Simulation summary

With DFT-r2SCAN, we obtain for the (110) surface of NbNiAl2 [P4/mmm] (10.1 Å film) a mean distance to the nearest neighbour of 2.521 Å, a distance between the film's outermost nuclei of 8.158 Å and a shortest distance between two atoms of 2.383 Å.

With DFT-PBEsol, we obtain for a (100) slab of terbium nickel phosphide TbNi₂P₂ [I4/mmm] (3.8 Å thin film) a mean distance to the nearest neighbour of 2.294 Å, a distance between the film's outermost nuclei of 2.104 Å and a shortest distance between two atoms of 2.179 Å.

Calculations on a (110) slab of intermetallic TiNb₂ [I4/mmm] (11.5 Å thin film) with DFT-r2SCAN yield a mean distance to the nearest neighbour of 2.743 Å, a distance between the film's outermost nuclei of 9.198 Å and a shortest distance between two atoms of 2.704 Å.

With DFT-PBEsol, we obtain for a (100) slab of barium zinc bismuth antimonide BaZnBiSb [I4/mmm] (11.3 Å thin film) a mean distance to the nearest neighbour of 2.992 Å, a distance between the film's outermost nuclei of 9.438 Å and a shortest distance between two atoms of 2.611 Å.

With DFT-r2SCAN, we obtain for a (010) slab of BrCaI₂K [P2₁/m] (6.9 Å thin film) a mean distance to the nearest neighbour of 2.976 Å, a distance between the film's outermost nuclei of 7.602 Å and a shortest distance between two atoms of 2.683 Å.

With DFT-r2SCAN, we obtain for a (0001) slab of intermetallic Nb₂V₃Mo₂ [R3̄m] (18.7 Å thin film) a mean distance to the nearest neighbour of 2.589 Å, a distance between the film's outermost nuclei of 17.21 Å and a shortest distance between two atoms of 2.341 Å.

Calculations on a (11-20) film of intermetallic SrAgCu (t ≈ 11 Å, outermost Ag atoms replaced with Pd) with DFT-PBEsol yield a mean distance to the nearest neighbour of 2.705 Å, a height between the outermost atoms of 8.772 Å and a distance from a replaced site to the nearest atom of the rest of the film of 2.447 Å.

With DFT-r2SCAN, we obtain for a (110) slab of intermetallic Ti₃WIr₂ [P4/mmm] (8.8 Å thin film) a mean distance to the nearest neighbour of 2.623 Å, a distance between the film's outermost nuclei of 6.772 Å and a shortest distance between two atoms of 2.523 Å.

With DFT-r2SCAN, we obtain for the (100) surface of MgMnCu2S4 [I-42m] (10.6 Å film) a mean distance to the nearest neighbour of 2.243 Å, a distance between the film's outermost nuclei of 10.91 Å and a shortest distance between two atoms of 2.113 Å.

With DFT-HSE06, we obtain for a (010) slab of rubidium calcium zinc sulfide Rb₂CaZn₂S₄ [C2/m] (4.0 Å thin film) a mean distance to the nearest neighbour of 2.491 Å, a distance between the film's outermost nuclei of 4.028 Å and a shortest distance between two atoms of 2.181 Å.

With DFT-r2SCAN, we obtain for a (101) slab of intermetallic NiAuSn₄ [P4/mmm] (14.9 Å thin film) a mean distance to the nearest neighbour of 2.718 Å, a distance between the film's outermost nuclei of 13.26 Å and a shortest distance between two atoms of 2.591 Å.

With r²SCAN+rVV10, we obtain for a sheet of Ge₂Sb₃ScTe₈ [Cm] (number of layers: 2) a mean distance to the nearest neighbour of 2.918 Å, a height between the outermost atoms of 24.70 Å and a mean spacing of the layers of 13.88 Å.

With DFT-HSE06, we obtain for a (112̄0) slab of potassium lithium lutetium antimonide KLi₂LuSb₂ [P3̄m1] (6.9 Å thin film) a mean distance to the nearest neighbour of 2.882 Å, a distance between the film's outermost nuclei of 5.433 Å and a shortest distance between two atoms of 2.661 Å.

With DFT-HSE06, we obtain for a (112̄0) slab of ordered ZnS₀.₄Se₀.₂Te₀.₄ [R3m] (6.0 Å thin film) a mean distance to the nearest neighbour of 2.409 Å, a distance between the film's outermost nuclei of 4.810 Å and a shortest distance between two atoms of 2.264 Å.

With DFT-r2SCAN, we obtain for a (010) slab of intermetallic Mg₄La₂PtCu [Amm2] (4.3 Å thin film) a mean distance to the nearest neighbour of 2.643 Å, a distance between the film's outermost nuclei of 2.671 Å and a shortest distance between two atoms of 2.612 Å.

Calculations on a sheet of titanium tin platinum sulfide TiSnPtS₆ [Cm] (number of layers: 2) with r²SCAN+rVV10 yield a mean distance to the nearest neighbour of 2.417 Å, a height between the outermost atoms of 8.767 Å and a mean spacing of the layers of 5.832 Å.

With DFT-r2SCAN, we obtain for the (10-10) surface of YSc2S3 [P-3m1] (12.9 Å film) a mean distance to the nearest neighbour of 2.568 Å, a distance between the film's outermost nuclei of 11.91 Å and a shortest distance between two atoms of 2.448 Å.

With DFT-r2SCAN, we obtain for the (010) surface of MgPb2SnSe4 [C2/m] (10.4 Å film) a mean distance to the nearest neighbour of 2.736 Å, a distance between the film's outermost nuclei of 8.678 Å and a shortest distance between two atoms of 2.552 Å.

Calculations on a (010) slab of titanium vanadium nitride Ti₂VN₃ [P2₁/m] (7.4 Å thin film) with DFT-PBEsol yield a mean distance to the nearest neighbour of 1.969 Å, a distance between the film's outermost nuclei of 5.920 Å and a shortest distance between two atoms of 1.894 Å.

With DFT-PBEsol, we obtain for a (010) slab of intermetallic NbCo₆Al₅ [Cmmm] (6.1 Å thin film) a mean distance to the nearest neighbour of 2.443 Å, a distance between the film's outermost nuclei of 4.233 Å and a shortest distance between two atoms of 2.397 Å.

With DFT-r2SCAN, we obtain for a (100) slab of intermetallic HfTi₂Al₂ [P4/mbm] (14.7 Å thin film) a mean distance to the nearest neighbour of 2.686 Å, a distance between the film's outermost nuclei of 13.50 Å and a shortest distance between two atoms of 2.580 Å.

Calculations on a (11-20) film of AlPSZn (slab thickness of about 13 Å, indexed in the ordered cell, P atoms nearest the surface replaced with Sb) with DFT-PBEsol yield a mean distance to the nearest neighbour of 2.315 Å, a height between the outermost atoms of 12.85 Å and a distance from a replaced site to the nearest atom of the rest of the film of 2.535 Å.

With r²SCAN+rVV10, we obtain for a sheet of BrInS₂Sn [P2₁/m] (1 layer thick) a mean distance to the nearest neighbour of 2.497 Å, a height between the outermost atoms of 6.473 Å, a lattice constant a of 5.597 Å and a lattice constant b of 7.721 Å.

Calculations on a (112̄0) slab of strontium magnesium iridium oxide SrMgIrO₆ [P312] (10.4 Å thin film) with DFT-r2SCAN yield a mean distance to the nearest neighbour of 1.888 Å, a distance between the film's outermost nuclei of 11.35 Å and a shortest distance between two atoms of 1.479 Å.

With DFT-r2SCAN, we obtain for a (100) slab of hafnium ruthenium germanide Hf₂RuGe₂ [P4/mbm] (6.4 Å thin film) a mean distance to the nearest neighbour of 2.620 Å, a distance between the film's outermost nuclei of 5.560 Å and a shortest distance between two atoms of 2.487 Å.

Calculations on the (11-20) surface of Ga4AlN2As3 [R3m] (5.5 Å film) with DFT-PBEsol yield a mean distance to the nearest neighbour of 2.159 Å, a distance between the film's outermost nuclei of 4.648 Å and a shortest distance between two atoms of 1.854 Å.

Calculations on a (001) film of strontium gold germanide Sr₃Au₂Ge₂ (slab thickness of about 14 Å, indexed in the ordered cell, Sr atoms nearest the surface replaced with Na) with DFT-PBEsol yield a mean distance to the nearest neighbour of 2.793 Å, a height between the outermost atoms of 12.37 Å and a distance from a replaced site to the nearest atom of the rest of the film of 3.017 Å.

With DFT-PBEsol, we obtain for a (001) film of barium nickel germanide BaNiGe (slab thickness of about 8 Å, indexed in the ordered cell, Ge atoms nearest the surface replaced with Sn) a mean distance to the nearest neighbour of 2.610 Å, a height between the outermost atoms of 7.146 Å and a distance from a replaced site to the nearest atom of the rest of the film of 2.459 Å.

Calculations on the (010) surface of Ca2AlSi [Amm2] (6.6 Å film) with DFT-r2SCAN yield a mean distance to the nearest neighbour of 2.791 Å, a distance between the film's outermost nuclei of 4.626 Å and a shortest distance between two atoms of 2.463 Å.

With DFT-PBEsol, we obtain for a (010) slab of ordered Hf₀.₅ZrTi₀.₅N [Amm2] (15.2 Å thin film) a mean distance to the nearest neighbour of 2.158 Å, a distance between the film's outermost nuclei of 14.23 Å and a shortest distance between two atoms of 2.089 Å.

With DFT-r2SCAN, we obtain for a (112̄0) slab of intermetallic BaZnAl₂ [R3̄m] (6.5 Å thin film) a mean distance to the nearest neighbour of 2.830 Å, a distance between the film's outermost nuclei of 4.880 Å and a shortest distance between two atoms of 2.569 Å.

Calculations on a (112̄0) slab of Cr₂SbTe₆ [P3̄1m] (14.0 Å thin film) with DFT-PBEsol (remark: not the ground state) yield a mean distance to the nearest neighbour of 2.638 Å, a distance between the film's outermost nuclei of 12.83 Å and a shortest distance between two atoms of 2.516 Å.